DFT results

| crystal | case | method | remark | stable charge across the gap of amorphous InGaZnO4 [e] |
|---|---|---|---|---|
| O vacancy with 2 added F near the a-SiO$_{2}$/a-InGaZnO$_{4}$ interface (model 2) | 0.5 Å into the amorphous SiO2 from interface 2 | hybrid DFT (HSE06) | one site in one model; shallow levels aren't counted | 0.00 |
| an O vacancy with added 2 F near the interface of amorphous Al2O3 on amorphous InGaZnO4 | 1.6 Å into the amorphous InGaZnO4 from interface 2 | DFT (r2SCAN) | one site in one model; shallow levels aren't counted | 0.00 |
| an O vacancy with added F near the interface of amorphous HfO2 on amorphous InGaZnO4 | 0.8 Å into the amorphous InGaZnO4 from interface 1 | HISS | one site in one model; shallow levels aren't counted; includes a wider rearrangement of the stack | 1 |